Computed values

r2SCAN gives the (130) surface of Sr4InO5 (space group I4) a surface energy γ of 0.50 J/m2.
r2SCAN gives Ag<sub>3</sub>TaSe<sub>4</sub> (space group P-43m, No. 215) a mass density of 5.64 g/cc, a signed distance to the hull of all other phases (positive above) of -45 meV per atom and an E<sub>coh</sub> of 3.82 eV per atom.